ωB97X-D3(BJ) predicts that the transition state of the gas-phase protolysis Ir(acac)(cod) + N2H4 → Ir(NH2NH)(cod) + Hacac (singlet path; Hacac: acetylacetone (enol), acac: acetylacetonate, cod: 1,5-cyclooctadiene) has a Ir-O distance (breaking bond) of 2.10 Å, a Ir-O Mayer bond order (breaking bond) of 0.33, a H-N distance (breaking bond) of 2.37 Å, a H-N Mayer bond order (breaking bond) of 0.06, a Ir-N distance (forming bond) of 1.96 Å and a Ir-N Mayer bond order (forming bond) of 0.90.

transition-state theory on rev-vdW-DF2//r2SCAN+rVV10 predicts that the reaction nPrCOOH → C4H7O2* + H* (by O-H scission; nPrCOOH = butanoic acid) on bare Cu(111) (0.88 nm² cell, gas at 10 Pa) (remark: this method missed its lab check on sticking probabilities) has a Arrhenius activation energy of the reaction from the adsorbed state (250 °C) of 0.55 eV, a log10 of the rate constant of the reaction from the adsorbed state in s⁻¹ (250 °C) of 7.6, a log10 of the reverse rate constant in s⁻¹ (250 °C) of 4.8 and a log10 of the reaction probability per collision (250 °C) of -4.4.

ωB97M-V//ωB97X-D3(BJ) predicts that gaseous MoCl4(NMe2) (name: tetrachloro(dimethylamido)molybdenum) has a Mo 4d share of the orbital emptied by vertical ionization of 61 %, a Cl 3p share of the orbital emptied by vertical ionization of 32 % and a root-mean-square radius of the orbital emptied by vertical ionization of 1.7 Å.

harmonic transition-state theory on r2SCAN+rVV10//rev-vdW-DF2 gives formation of cyclo[C(CHCH2)CHCHCHCHCH]* and H* from cyclo[C(CH2CH2)CHCHCHCHCH]* on the Ru(10-15) facet (remark: the same calculation in rev-vdW-DF2 missed its lab check on barriers) a log10 of the forward rate constant in s⁻¹ (200 °C) of 9.9, a log10 of the forward rate constant in s⁻¹ (300 °C) of 10.5, a log10 of the forward rate constant in s⁻¹ (400 °C) of 10.9 and a log10 of the backward rate constant in s⁻¹ (300 °C, per site at unit coverages) of 1.9.